{"formula": "GaAs(110), with one OH on each top Ga and one H on each top As", "case": "etch step *Ga + *AsH + HF(g) + NH3(g) → *Ga-F + *AsH-H + NH3(g) (HF splitting its H-F bond over Ga and AsH, with NH3 as the proton's relay), 1.35 nm² cell", "xc": "HSE06-D3(BJ)//r2SCAN+rVV10", "remark": "not checked against measurements; the surface is metastable, as it has a lower form", "activation barrier (from the adsorbed state) [eV]": 2.31, "transition-state energy (relative to the separated reactants) [eV]": 0.85}
{"formula": "H-terminated Ge(110) except at the reaction site", "case": "reaction In(CH3)3(g) → In(CH3)2* + CH3* (dissociative adsorption) at two bonded surface atoms (bare Ge and bare Ge), slab model with a 1.36 nm² lateral cell", "xc": "RPBE//r2SCAN+rVV10", "remark": "r2SCAN+rVV10 missed its lab check on barriers", "activation barrier (from the adsorbed state) [eV]": 0.26, "transition-state energy (relative to the separated reactants) [eV]": 0.40, "reverse barrier [eV]": 1.59, "overall barrier (largest rise from any state to a later one) [eV]": 0.40}
{"formula": "Si0.5Ge0.5(100)-p(2×2) buckled-dimer surface, no adsorbates", "case": "etch step NF3(g) → F (on 1 Si) + NF2 (on 1 Ge) (NF3 breaking its N-F bond), simulation box with 1.22 nm² in-plane area", "xc": "r2SCAN+rVV10", "remark": "not checked against measurements; one random arrangement of the alloy", "activation barrier (from the adsorbed state) [eV]": 0.16, "transition-state energy (relative to the separated reactants) [eV]": -0.12, "reverse barrier [eV]": 4.00, "overall barrier (largest rise from any state to a later one) [eV]": 0.16}
{"formula": "SiO2(101) (α-cristobalite, 4.9 single silanols/nm²)", "case": "reaction O-AlEt(OH)* + H2O → O-Al(OH)2* + C2H6 (co-reactant's ligand exchange; following O-H* + AlEt3 → O-AlEt2* + C2H6 and then O-AlEt2* + H2O → O-AlEt(OH)* + C2H6; the grafted Al is bonded to one O and one OH of the surface), simulation box cross-sectional area: 1.63 nm2", "xc": "rev-vdW-DF2//r2SCAN+rVV10", "remark": "r2SCAN+rVV10 missed its lab check on barriers", "activation barrier (from the adsorbed state) [eV]": 1.30, "transition-state energy (relative to the separated reactants) [eV]": 0.30, "reverse barrier (from the adsorbed products) [eV]": 1.98}